DFT results

crystal; symmetry; method; remark; heat of formation [eV atom⁻¹]
Ag9Au3Sn4; P3m1; optPBE-vdW; doubtful: it includes the strain energy of another functional's geometry; 0.1
F6SbTl; C2/m; DFT-LDA; doubtful: it includes the strain energy of another functional's geometry; -2.4
PdSSn; P213; DFT (PBEsol); -; -0.6
K2PRb; Fm-3m; PET-MAD-S 1.6 (machine-learned potential); -; -0.3
N2O6SbSr4Ta; Amm2; r2SCAN meta-GGA; -; -2.5
CoNi2; I41/amd; BEEF-vdW; doubtful: it includes the strain energy of another functional's geometry; 0.0
AuInSb; P3m1; SOGGA; doubtful: it includes the strain energy of another functional's geometry; -0.1
Hf8B3C5; I4/mmm; DFT (PBEsol); -; -0.8
As3B4Ge4PSi4; P2; r2SCAN meta-GGA; -; 0.0
As3Cu2SbSn2; C2; PET-OMat-S (machine-learned potential); -; 0.0
IrRu3O8; Immm; r2SCAN meta-GGA; -; -1.1
Ag4CaZn2; I4/mmm; BLYP; doubtful: it includes the strain energy of another functional's geometry; -0.2